crystal  symmetry  system  method  result
Ca2RhO4  I4/mmm  -  PBEsol+DMFT  largest local d moment surviving at long times in the paramagnet 0.388 μB; maximum equal-time d-shell moment 1.360 μB; quasi-particle mass in units of the bare band mass 1.438
CuBeSe2  I-42d  +1% uniaxial strain along [110]  PBEsol+DMFT  largest local d moment surviving at long times in the paramagnet 0.036 μB; maximum equal-time d-shell moment 0.452 μB; quasi-particle mass in units of the bare band mass 1.018
SrFe2O6  P63/mcm  on the lattice of SrRu2O6  PBEsol+DMFT  largest local d moment surviving at long times in the paramagnet 2.980 μB; maximum equal-time d-shell moment 3.238 μB
Pd5Cu  P-6m2  -  PBEsol+DMFT  largest local d moment surviving at long times in the paramagnet 0.147 μB; maximum equal-time d-shell moment 0.734 μB; quasi-particle mass in units of the bare band mass 1.242
Cs2PdHgBr6  I4/mmm  -  PBEsol+DMFT  largest local d moment surviving at long times in the paramagnet 0.000 μB; maximum equal-time d-shell moment 0.821 μB
Co3Al4  I4/mmm  -  PBEsol+DMFT  largest local d moment surviving at long times in the paramagnet 0.518 μB; maximum equal-time d-shell moment 1.417 μB; quasi-particle mass in units of the bare band mass 1.997
CoCN2  P6_3/mmc  -  PBEsol+DMFT  largest local d moment surviving at long times in the paramagnet 0.444 μB; maximum equal-time d-shell moment 1.378 μB; quasi-particle mass in units of the bare band mass 1.839
Ti2PtAl3  Cmmm  -  PBEsol+DMFT  largest local d moment surviving at long times in the paramagnet 0.281 μB; maximum equal-time d-shell moment 1.647 μB; quasi-particle mass in units of the bare band mass 1.246
BaMgNi5P2  P4/mmm  +0.5% uniaxial strain along [110]  PBEsol+DMFT  largest local d moment surviving at long times in the paramagnet 0.104 μB; maximum equal-time d-shell moment 0.973 μB; quasi-particle mass in units of the bare band mass 1.373
BaTiP2  R-3m  -  PBEsol+DMFT  largest local d moment surviving at long times in the paramagnet 0.031 μB; maximum equal-time d-shell moment 1.474 μB; quasi-particle mass in units of the bare band mass 1.056
FeAlSi  C2/m  -  PBEsol+DMFT  largest local d moment surviving at long times in the paramagnet 0.364 μB; maximum equal-time d-shell moment 1.674 μB; quasi-particle mass in units of the bare band mass 1.464
CaRuPb2O6  R-3  +1.5% uniaxial strain along [1-100]  PBEsol+DMFT  largest local d moment surviving at long times in the paramagnet 1.259 μB; maximum equal-time d-shell moment 2.037 μB